Simulation summary

When gaseous MgCp2⁻ (doublet, anion of: bis(cyclopentadienyl)magnesium) is calculated with ωB97X-D3(BJ) (remark: the ion is at best metastable), the min. Mg-C distance (centre to ligand) is 2.440 Å, the longest Mg–C distance from the central atom to a ligand is 2.845 Å and the Cg–Mg–Cg angle (Cg = Cp ring centroid) is 141 °.